Calculated properties

orthorhombic PdNbSi in Pnma, (001) facet, 15.0 Å thick film by LDA -> average DOS within approximately ±0.2 eV of the Fermi level 0.696 states/eV per atom
orthorhombic magnesium silicon nitride in Pna21, (100) facet, 13.2 Å thick film by PBEsol -> mean nearest-neighbour distance 1.791 Å, slab thickness between the outermost nuclei 11.63 Å, minimum distance between any two atoms 1.646 Å
Nb2CN in R-3m, (10-10) surface, 4.5 Å film by LDA -> work function Φ 4.5 eV
monoclinic ordered KTa0.5Nb0.5O3 in Pm, P substituting for O (site 5 of 6), 16.7% P doping by PBEsol -> ⟨d⟩ from the doped site to its 2 NNs 2.749 Å, volume change per atom 32.37 %